DFT results

SnTi2Se6 [P-31m] / r²SCAN+D3(BJ) / elastic modulus C33: 34.43 GPa / elastic modulus C44: 11.83 GPa / Poisson's ratio (Hill): 0.271
Pd4W, (001)-oriented slab, thickness t ≈ 8 Å / LDA / workfunction: 5.26 eV
eta-TiNi3 [P63/mmc], (0001) surface, 18.5 Å film / LDA / mean density of states in a window of roughly ±0.2 eV centred on EF: 0.407 states/eV per atom
α-tungsten carbide, Cd_W defect, 1 out of 18 / PET-OMAD-S (machine-learned potential) / substitution energy: 5.31 eV
Na4MgSi2Se6 [C2], neutral Cu interstitial, 26-atom cell, from the pure elements / HSE06 (remark: doubtful: it includes the strain energy of another functional's geometry) / energy of formation: 2.43 eV
Mg2Ge2PSb3 [C2, no. 5] / HSE06 / computed Eg: 1.24 eV
Hf3N4 [R-3m], (11-20) surface, 8.5 Å film / mTASK / E_vac − E_CBM: 0.35 eV
SrSbO2Cl [Cmcm, no. 63] / LDA / Debye characteristic temperature from elastic data: 314.8 K
Zn3Sr2O5 [Immm, no. 71] / PBEsol / harmonic average of the effective mass of holes over crystal directions: 1.230 mₑ / shear modulus (VRH average): 55.00 GPa / Young's modulus E in the Hill approximation: 143.2 GPa / Poisson's ratio (Hill): 0.302 / vL (polycrystal): 5.744 km/s
wolframite nickel tungstate, Li_Ni defect, 1 out of 4 / optPBE-vdW (remark: not the ground state) / total spin moment ms of the cell: 5 μ_B / largest local spin magnetic moment μ_spin: 1.336 μ_B
(111) Rh6Mn2B surface [Fm-3m, no. 225], film thickness 8.9 Å / PBEsol / workfunction: 5.07 eV
BaCaGa [P4/nmm], neutral Ca-on-Ba antisite, 24-atom cell / LDA / mean density of states in a window of roughly ±0.4 eV centred on EF: 1.211 states/eV per atom
Ti2WC2Si [P63/mmc, no. 194], Sb_Si defect, 1 out of 8 / PBEsol / substitution energy: 0.69 eV
(010) Co5MoTi6 surface [Cmmm, no. 65], film thickness 6.3 Å / SG4 (remark: doubtful) / mean density of states in a window of roughly ±0.2 eV centred on EF: 0.780 states/eV per atom
Pd4Au3Sn [I4/mmm], (100) surface, 10.4 Å film / PBEsol / surface formation energy: 1.38 J/m^2
Sr2OTe [P4/nmm, no. 129], neutral V_Sr defect (10-fold site), cell size N_atoms = 32 / HSE06 / mean outward displacement of first-shell atoms from the defect site: 1.292 Å / largest displacement of a host atom: 1.292 Å
Pd6MgIn [Cmmm] / r2SCAN / ρ: 10.28 g/cm^3 / average nearest-neighbor distance ⟨dNN⟩: 2.780 Å / cell parameter a: 5.731 Å / b: 7.633 Å / cell length c: 5.741 Å / average distance from In to its 12 nearest neighbors: 2.819 Å
ReTa3Se8 [Imm2, no. 44], neutral Re_Ta defect (site 2 of 2), 24-atom host supercell, chemical potentials taken from the elemental phases / PET-OMat-S (machine-learned potential) (remark: doubtful: it includes the strain energy of another functional's geometry) / energy of formation: 0.91 eV
(100) In3Zr surface [I4/mmm, no. 139], film thickness 10.6 Å / WC / workfunction: 4.21 eV
(100) ordered In0.8Al0.2N surface [I-4m2, no. 119], film thickness 5.1 Å / r2SCAN (remark: doubtful: the cells may differ in a second way, such as a distortion that only some of them made, so their differences needn't come from the stated change) / VBM depth below vacuum: 5.14 eV
(10-10) CuAu5 surface [P-62m, no. 189], film thickness 17.0 Å / HSEsol / computed Eg: 0.00 eV
Ru3Nb2TaGeSi2 [Amm2, no. 38] / r2SCAN / average distance from Nb to its 15 nearest neighbors: 2.960 Å
(110) Cu3Ag2F8 surface [C2/m, no. 12], film thickness 10.2 Å / HSE12s / largest local spin magnetic moment μ_spin: 0.880 μ_B
SrO6Br2 [Cc, no. 9] / HSE06 / computed largest gap near EF: 5.950 eV / computed ε(lowest unoccupied) − ε(highest occupied): 5.950 eV
NiCo2Ta, (100)-oriented slab, thickness ≈ 9 Å, Ir substituted for the outermost Co / PBEsol / average nearest-neighbor distance ⟨dNN⟩: 2.496 Å / z_max − z_min of the atomic positions: 7.399 Å / dNN between a substituted site and the rest of the film: 2.524 Å
(10-10) Al6Cu3Sr2 surface [P-62m, no. 189], film thickness 6.7 Å / v2-sregTM / workfunction: 3.30 eV
ZrHf7Si2C4 [Cm, no. 8] / r2SCAN / bulk modulus B0: 182 GPa
filled skutterudite Fe4NdP12, neutral V_Fe defect, cell size N_atoms = 34 / PBEsol+DMFT / largest persistent d-electron local moment in the paramagnet: 0.052 μ_B / largest equal-time local magnetic moment of any d shell: 1.559 μ_B
scheelite-type zirconium germanate, Cu_Ge defect, 1 out of 4 / r2SCAN / total spin moment ms of the cell: 1 μ_B / largest local spin magnetic moment μ_spin: 0.423 μ_B
(11-20) In5N3P2 surface [R3m, no. 160], film thickness 3.7 Å / HSE06 / VBM depth below vacuum: 5.90 eV
CaCuAu3Al8 [C2/m] / LDA (remark: doubtful: it includes the strain energy of another functional's geometry) / mixing enthalpy with respect to I4/mmm CaCu4Al8 and I4/mmm CaAu4Al8: -3.194 meV atom⁻¹
Hf2TaSnS8 [P3m1], Sb substituting for Hf (site 2 of 2), 1 in 8 / rVV10 / mean density of states in a window of roughly ±0.4 eV centred on EF: 0.221 states/eV per atom